Simulation summary

When Al substituted on the Si site at the CoSi2 (fluorite) Σ9 (221)[1-10] symmetric tilt boundary (2.36 solute atoms/nm²) is calculated with r2SCAN, the d_min(Al-Co) is 2.42 Å, the d_min(Al-Si) is 2.65 Å, the QTAIM (Bader) atomic charge of the Al solute is 2.09 e and the Δδn (normal expansion, relative to clean GB) is 0.06 Å.